First-principles data

orthorhombic NbMoSe4 (Pmma), isolated sheet, 4 monolayers by PBE+rVV10L (remark: doubtful: the cell may not be fully relaxed) -> workfunction 5.61 eV
S-phase MgCuAl2, (001) surface plane, 10.7 Å thick film by DFT-LDA -> workfunction 4.17 eV
orthorhombic MgCuP (Pnma), (100) surface plane, 9.7 Å thick film by PET-OMat-S (machine-learned potential) -> surface energy 0.81 J m⁻²
monoclinic SnTi2O6 (C2) by AM05 -> computed band gap 3.43 eV
orthorhombic Ag2NiSn (Pmn2_1), (100) surface plane, 4.6 Å thick film by SevenNet-l3i5 (machine-learned potential) -> surface energy 0.77 J m⁻²
rhombohedral HfSn3S8 (R-3m), neutral vacancy on the S sublattice (next to 3 Sn), 24-site supercell by HSE06@PBE -> computed widest gap in the density of states around EF 1.035 eV, computed E_LUMO − E_HOMO 1.035 eV
C11b WSi2, Ge substituting for Si, on 1 of 18 sublattice sites by DFT (PBEsol) -> substitutional energy 0.76 eV
HfSnSi2O8 (P1) by MS2 (remark: doubtful: it includes the strain energy of another functional's geometry) -> formation energy referenced to the C2 phases of SnSiO4 and HfSiO4 10.18 meV/atom